* dried amorphous SiO2 surface exposing strained Si sites (free OH density 1.4 nm⁻²), reaction MoO2Cl2 → MoO2Cl2* (in which the surface's O-Si bond parts) at a full inhibitor layer of butanethiol (bound by BuSH → C4H9S* + H*; 0.7 per nm²), in-plane cell area 1.45 nm²: r2SCAN+rVV10 (remark: not checked against measurements; an unconfirmed saddle; one patch of a glass that a learned potential made; the slab has a lower form) transition-state energy (relative to the separated reactants) -0.58 eV, activation barrier (from the adsorbed state) 0.16 eV